First-principles data

compound, space group, theory, computed spin-orbit-corrected G0W0 minimum direct gap [eV], "computed E_g,dir − E_g (G0W0+SOC) [eV]"
NaBiCr2O8, I-4m2, G0W0 from r2SCAN (with r2SCAN's spin-orbit coupling added), 4.10, 0.12
NaAuO2 (sodium aurate), Cmcm, G0W0 from r2SCAN (with r2SCAN's spin-orbit coupling added), 3.95, 0.47
KBa2NH2, R-3m, G0W0 from r2SCAN (with r2SCAN's spin-orbit coupling added), 2.85, 0.06
CaPbTi2O6, Amm2, G0W0 from r2SCAN (with r2SCAN's spin-orbit coupling added), 4.03, 0.00
KTl3F4, P4mm, G0W0 from r2SCAN (with r2SCAN's spin-orbit coupling added), 4.62, 0.03
Hg3(SeO4)(TeO3)2, P2_1, G0W0 from r2SCAN (with r2SCAN's spin-orbit coupling added), 3.94, 0.04
Ca2AsBr, R-3m, G0W0 from r2SCAN (with r2SCAN's spin-orbit coupling added), 2.71, 0.00
SrSnGeSe3S, Ama2, G0W0 from r2SCAN (with r2SCAN's spin-orbit coupling added), 2.39, 0.13
BiTeO3F, P2_1, G0W0 from r2SCAN (with r2SCAN's spin-orbit coupling added), 4.64, 0.18
BaAl2Te4, I422, G0W0 from r2SCAN (with r2SCAN's spin-orbit coupling added), 3.02, 0.40
AgScS2, P6_3mc, G0W0 from r2SCAN (with r2SCAN's spin-orbit coupling added), 2.71, 0.44
perovskite LaZrO2N, -, G0W0 from r2SCAN (with r2SCAN's spin-orbit coupling added), 3.05, 0.00